1. H1 Pd3 Sn1 [Pm-3m, #221], element: Pd: r2SCAN, harmonic softest optical mode frequency at the Γ point (r2SCAN, negative for an unstable mode) 102 cm^-1, ω_max(Γ) (r2SCAN, no LO-TO splitting) 377 cm^-1, minimum r2SCAN phonon frequency at cell-doubling zone-boundary points (negative if imaginary) 25 cm^-1, softest unstable phonon frequency calculated with the r2SCAN functional (negative, or 0 if there is none) 0 cm^-1, highest lattice vibrational frequency from the r2SCAN meta-GGA 503 cm^-1, first moment of the normalized r2SCAN phonon density of states 176 cm^-1
2. Ga1 O9 Ta3 [Pmc21, #26], (100) surface plane: r²SCAN (remark: may be polar) surface formation energy 1.65 J/m²
3. La2 O1 Sn1 [P4/nmm, #129]: r2SCAN+rVV10 incompressibility 71 GPa
4. Cu2BeGeTe4 [I-4], (112) surface: r²SCAN (remark: may be polar) surface formation energy 0.42 J/m²
5. 2H-GaP: r²SCAN net magnetization 0.00 Bohr magnetons per atom
6. Cr2 Cu1 O4 [I41/amd, #141], double counting: fixed, bands: pbesol, kelvin: 600: PBEsol+DMFT at 600 K with a fixed double counting, paramagnetic (remark: perhaps too narrow) E_g (DMFT, paramagnetic) 0.9 eV
7. Br1 Cu1 O2 Sr2 [R-3m, #166]: BSE on r2SCAN linear dichroism in O K-edge XAS 1.60 Mb, E_CBM − E_peak for the first O K-edge XANES peak (BSE) 1.4 eV
8. Sc2MgO [P63/mmc]: phonons alone in r2SCAN, at 300 K 300 K mean free path of conduction electrons 7.8 nm
9. Al1 N1 O2 Zn2 [Cmc21, #36]: HSE enthalpy of formation -1.58 eV per atom
10. Ca1 Pb1 Te2 [P4/mmm, #123]: r2SCAN+rVV10 with the gap of HSE06, with independent particles largest principal refractive index in the long-wavelength limit 3.65, effective single-oscillator energy 2.8 eV
11. ScAlO3 [P63cm], temperature: 900, carriers: electrons, doping: 19: r²SCAN electron drift mobility along the second-best axis at T = 900 K from AMSET 0.0 cm2/V·s, polar optical phonon (POP) fraction of intrinsic electron scattering at 900 K 96 %, polar optical phonon scattering rate of electrons in the pure crystal at 900 K 757.2 per ps, AMSET carrier mobility at an n-type doping level of 10¹⁹ cm⁻³ and T = 900 K 0.0 cm2/V·s, electrical conductivity at an electron concentration of 10¹⁹ cm⁻³ and 900 K (AMSET) 0.00 S/cm, peak n-type thermoelectric power factor S²σ at 900 K along the most favorable axis, from AMSET 2.0 μW/(cm K²)
12. Lu1 Mo1 O4 [C2/c, #15]: r2SCAN with independent particles and HSE06's gap, at long wavelengths Δn(ω→0) in the IPA 0.153, n(0) (IPA) 2.25
13. MgZnS2 [I-42d]: r2SCAN+rVV10 minimum directional electron effective mass 0.25 m₀, largest principal value of the conduction-band effective mass tensor 0.25 m₀, vertical energy gap from the conduction band edge to the next band up 0.47 eV, minimum CB to CB+1 separation ΔE_min around the CBM 0.42 eV, magnitude of the exchange splitting of the conduction band edge 0.00 eV, m_h* along the lightest direction 1.09 m₀
14. Al1 Cu2 [P63/mmc, #194], (0001) surface plane: r²SCAN (remark: perhaps lowered by a distortion) surface formation energy 1.56 J/m²
15. F6 Pt1 Tl2 [P-3m1, #164]: r²SCAN theoretical band gap 2.79 eV
16. O6 Pd3 Rb1 [C2/m, #12]: HSE theoretical band gap 1.90 eV